Calculated properties

When AgCu2SbTe4 (I-42m) is calculated with GGA-PBEsol, the density of states within about 0.4 eV of the Fermi energy is 0.361 states/eV per atom. We ran r2SCAN+D3(BJ) on a two-dimensional crystal of monoclinic Hf3S4Te2 (C2/m) (1 ML) and found that its work function Φ is 5.00 eV. When the hexagonal Mg4Pt2InAl (11-20) surface (P-6m2) (11.2 Å slab) is calculated with HSE, the work function Φ is 4.27 eV. When a neutral Se vacancy (site 2 of 2) in MgCdSe2 (Pmc21) (32-atom cell, from the pure elements) is calculated with SevenNet-l3i5 (machine-learned potential), the ΔEf is 3.25 eV. We ran PET-MAD-S 1.6 (machine-learned potential) on the (10-10) surface of MgYSc2Zn4 (R-3m) (6.8 Å film) and found that its surface energy is 1.34 J/m². We ran r²SCAN on SrCuW2O8 (P-1) and found that its lattice parameter a is 4.851 angstrom, its length of lattice vector b is 5.907 angstrom and its unit cell dimension c is 6.540 angstrom. We ran HSE on the tetragonal BaRu2BP (100) surface (I4mm) (6.0 Å slab) (remark: doubtful: it includes the strain energy of another functional's geometry) and found that its surface energy is 1.79 J/m². We ran BEEF-vdW on the tetragonal zinc silicate (101) surface (I-42m) (4.0 Å slab) and found that its E_vac − E_CBM is 4.53 eV.